At the HSE06 level, a dangling bond of Si3≡Si• type near the Si(001)/SiO₂ interface (0.7 Å into the Si from interface 2, total charge 0, reaction: Si• + H2 → Si-H + H) (remark: one path at one site in one model; the released atom ends up bonded, not free; an end point may not be fully relaxed; this method missed its lab check) shows an energy of the initial state relative to the neutral dangling bond alone and H2 in the gas of 0.04 eV and a reaction energy from separated reactants to separated products of 1.12 eV.